Computed values

dissociation of adsorbed CH2CHCHC into CHCHCHC* and H* on Al-terminated Ni2Al3(10-11) by rev-vdW-DF2 => C–H distance in the transition state, breaking bond 1.73 Å, ν_imag of the transition state (magnitude, slab frozen) 938 1/cm, Bader charge on the adsorbate in the transition state (net) -3.22 e, zero-point energy correction to the forward activation energy -0.15 eV
reaction Ni(CH2CHCH2)(Cp)* → Ni(CH2CHCH)(Cp)* + H* on Ni/Si-terminated NiSi(111) precovered with 5.2 Cl per nm², 1.16 nm² cell by rev-vdW-DF2 (remark: the layer rearranges into a higher form than its reference, and a lower one may exist; the search may have missed a lower arrangement of the layer; the barrier may be too low, as DFT didn't follow the whole path) => C–H distance in the transition state, breaking bond 1.55 Å, ν_imag of the transition state (magnitude, slab frozen) 745 1/cm, Bader charge on the adsorbate in the transition state (net) -0.11 e, zero-point energy correction to the forward activation energy -0.15 eV
reaction RuCp2* → Ru(cyclo[CCHCHCHCH])(Cp)* + H* on Ru(0001) precovered with 7.5 CO per nm², 1.59 nm² cell by rev-vdW-DF2 => C–H distance in the transition state, breaking bond 1.59 Å, ν_imag of the transition state (magnitude, slab frozen) 812 1/cm, Bader charge on the adsorbate in the transition state (net) 0.18 e, zero-point energy correction to the forward activation energy -0.17 eV
loss of one H atom from adsorbed CHCCHCHCHCC to the Rh(100) surface, leaving CCCHCHCHCC* and H* by rev-vdW-DF2 => C–H distance in the transition state, breaking bond 1.58 Å, ν_imag of the transition state (magnitude, slab frozen) 798 1/cm, Bader charge on the adsorbate in the transition state (net) -0.88 e, zero-point energy correction to the forward activation energy -0.14 eV
surface reaction CH2C* → CHC* + H* on aluminum-terminated D023-ZrAl3(110) by rev-vdW-DF2 => C–H distance in the transition state, breaking bond 1.90 Å, ν_imag of the transition state (magnitude, slab frozen) 726 1/cm, Bader charge on the adsorbate in the transition state (net) -2.53 e, zero-point energy correction to the forward activation energy -0.18 eV
Ni(CH2CHCH2)2(ads) → Ni(CH2CHCH2)(CH2CHCH)(ads) + H(ads) on Si-terminated NiSi2(111) at an H precoverage of 7.8 nm⁻², 1.15 nm² cell by rev-vdW-DF2 (remark: the barrier may be too high, as the path starts above the reactants' lowest state; the layer rearranges into a higher form than its reference, and a lower one may exist) => C–H distance in the transition state, breaking bond 1.68 Å, ν_imag of the transition state (magnitude, slab frozen) 815 1/cm, Bader charge on the adsorbate in the transition state (net) -1.93 e, zero-point energy correction to the forward activation energy -0.20 eV
CH2CHCH* dissociating to CHCHCH* + H* on Al/Cu-terminated η2-CuAl(001) (b < c < a) by rev-vdW-DF2 => C–H distance in the transition state, breaking bond 1.73 Å, ν_imag of the transition state (magnitude, slab frozen) 501 1/cm, Bader charge on the adsorbate in the transition state (net) -1.99 e, zero-point energy correction to the forward activation energy -0.18 eV
reaction Ir(CH2CHCHCH2)(Cp)* + O* → Ir(cyclo[CCHCHCHCH])(CH2CHCHCH2)* + OH* on Ir(211) precovered with 7.7 O per nm², 1.82 nm² cell by rev-vdW-DF2 => C–H distance in the transition state, breaking bond 1.29 Å, transition-state H–O distance for the bond being formed 1.31 Å, ν_imag of the transition state (magnitude, slab frozen) 1210 1/cm, Bader charge on the adsorbate in the transition state (net) -0.16 e, zero-point energy correction to the forward activation energy -0.16 eV
surface reaction CH3CHC_ads → CH2CHC_ads + H_ads on Ti5Si3(0001), Si/Ti termination by rev-vdW-DF2 (remark: the program warned about an electronic state; the barrier may be too low, as DFT didn't follow the whole path) => C–H distance in the transition state, breaking bond 1.78 Å, ν_imag of the transition state (magnitude, slab frozen) 413 1/cm, Bader charge on the adsorbate in the transition state (net) -1.61 e, zero-point energy correction to the forward activation energy -0.16 eV
the reaction Cu(hfac)(cod)* → Cu(cyclo[CCH2CH2CHCHCH2CH2CH])(hfac)* + H* on Al-terminated θ-CuAl2(001) precovered with 15.9 Al per nm², 1.83 nm² cell, cod: 1,5-cyclooctadiene, hfac: hexafluoroacetylacetonate by rev-vdW-DF2 (remark: the surface itself rearranges) => C–H distance in the transition state, breaking bond 1.46 Å, ν_imag of the transition state (magnitude, slab frozen) 911 1/cm, zero-point energy correction to the forward activation energy -0.22 eV
loss of one H atom from adsorbed CCHCHCHCCHCHC to the Pt(111) surface, leaving CCHCHCCCHCHC* and H* by rev-vdW-DF2 => C–H distance in the transition state, breaking bond 1.50 Å, ν_imag of the transition state (magnitude, slab frozen) 958 1/cm, Bader charge on the adsorbate in the transition state (net) -0.24 e, zero-point energy correction to the forward activation energy -0.17 eV
the reaction Ru(chd)(CO)3* → Ru(cyclo[CH2CHCHCHCHCH])(CO)3* + H* on Al-terminated RuAl(100) precovered with 6.2 CH3 per nm², 1.61 nm² cell, chd: 1,3-cyclohexadiene by rev-vdW-DF2 (remark: the barrier may be too high, as the path starts above the reactants' lowest state) => C–H distance in the transition state, breaking bond 1.51 Å, ν_imag of the transition state (magnitude, slab frozen) 1144 1/cm, Bader charge on the adsorbate in the transition state (net) -2.02 e, zero-point energy correction to the forward activation energy -0.22 eV
reaction Co(Me-amd)2* → Co(CH3NC(CH3)NCH2)(Me-amd)* + H* on Co/Si-terminated CoSi(100) precovered with 2.6 N(CH3)2 per nm², 1.56 nm² cell, Me-amd: N,N'-dimethylacetamidinate by rev-vdW-DF2 => C–H distance in the transition state, breaking bond 1.55 Å, ν_imag of the transition state (magnitude, slab frozen) 760 1/cm, Bader charge on the adsorbate in the transition state (net) -1.03 e, zero-point energy correction to the forward activation energy -0.22 eV
reaction Ti(N(CH3)2)3(Cp)* → Ti(CH3NCH2)(N(CH3)2)2(Cp)* + H* on Si-terminated C49-TiSi2(021) (axes a < c < b) by rev-vdW-DF2 => C–H distance in the transition state, breaking bond 1.53 Å, ν_imag of the transition state (magnitude, slab frozen) 391 1/cm, Bader charge on the adsorbate in the transition state (net) 0.09 e, zero-point energy correction to the forward activation energy -0.20 eV
surface reaction CH3CCHCCH3_ads → CH3CCHCCH2_ads + H_ads on CoSi2(110), Co/Si termination by rev-vdW-DF2 => C–H distance in the transition state, breaking bond 1.66 Å, ν_imag of the transition state (magnitude, slab frozen) 818 1/cm, Bader charge on the adsorbate in the transition state (net) -1.59 e, zero-point energy correction to the forward activation energy -0.18 eV
the reaction Mo(CH2CHCH2)Cp(CO)2* → Mo(CH2CCH2)Cp(CO)2* + H* on Mo(111) by rev-vdW-DF2 (remark: the barrier may be far too high, as the path may not begin at the reactant's lowest pose) => C–H distance in the transition state, breaking bond 1.63 Å, ν_imag of the transition state (magnitude, slab frozen) 553 1/cm, Bader charge on the adsorbate in the transition state (net) -2.85 e, zero-point energy correction to the forward activation energy -0.13 eV
the reaction Mo((CH3)3CN)2(N(CH3)2)2* → Mo((CH3)3CN)2(CH3NCH2)(N(CH3)2)* + H* on Mo/Si-terminated tetragonal MoSi2(110) by rev-vdW-DF2 => C–H distance in the transition state, breaking bond 1.83 Å, ν_imag of the transition state (magnitude, slab frozen) 316 1/cm, Bader charge on the adsorbate in the transition state (net) -0.77 e, zero-point energy correction to the forward activation energy -0.11 eV
CH3CHCH2* → CH2CHCH2* + H* step on PtSi(011) with Si termination, axes b < a < c, and 12.7 Pt per nm² preadsorbed, 1.58 nm² cell by rev-vdW-DF2 (remark: the layer has a lower arrangement that the search missed; the surface itself rearranges; counts from the reactant's rearranged layer; the layer is metastable) => C–H distance in the transition state, breaking bond 1.56 Å, ν_imag of the transition state (magnitude, slab frozen) 969 1/cm, Bader charge on the adsorbate in the transition state (net) 0.11 e, zero-point energy correction to the forward activation energy -0.15 eV
reaction Mo((CH3)3CN)2(N(CH3)2)2* → Mo((CH3)3CN)2(CH3NCH2)(N(CH3)2)* + H* on Si-terminated Mo5Si3(110) by rev-vdW-DF2 => C–H distance in the transition state, breaking bond 1.60 Å, ν_imag of the transition state (magnitude, slab frozen) 935 1/cm, Bader charge on the adsorbate in the transition state (net) -1.65 e, zero-point energy correction to the forward activation energy -0.18 eV
reaction Sc(MeCp)3* → Sc(cyclo[C(CH2)CHCHCHCH])(MeCp)2* + H* on Sc/Si-terminated ScSi(010) (axes c < a < b) by rev-vdW-DF2 => C–H distance in the transition state, breaking bond 1.64 Å, ν_imag of the transition state (magnitude, slab frozen) 1077 1/cm, Bader charge on the adsorbate in the transition state (net) -1.28 e, zero-point energy correction to the forward activation energy -0.18 eV
reaction CpH* → (Cp)* + H* on Si-terminated HfSi(210) (axes b < c < a) by rev-vdW-DF2 (remark: the saddle is mainly another motion than the bond's breaking) => C–H distance in the transition state, breaking bond 1.13 Å, ν_imag of the transition state (magnitude, slab frozen) 199 1/cm, Bader charge on the adsorbate in the transition state (net) -0.40 e, zero-point energy correction to the forward activation energy -0.03 eV